Ta6Cr5Mn(001) surface (No. 71), 19.4 Å thick film; HISS; work function 5.13 eV
Nb2PdSi2 (P4/mbm), Ti substituting for Nb, 1 in 12; r2SCAN; lattice constant a 6.402 Å; lattice constant c 3.684 Å; mean distance from the doped site to its 6 nearest neighbours 2.635 Å; change in volume per atom -0.251 %